DFT results

trigonal Co₂In₃ [P3̄m1] was studied in AM05, where its average volume per atom equals 17 A^3/atom.
Within r2SCAN+SOC, cubic ordered Y₃Sn₀.₅Ge₀.₅C [Fm3̄m] is found to have a N(E) within ~0.2 eV of E_F of 0.414 states/eV per atom.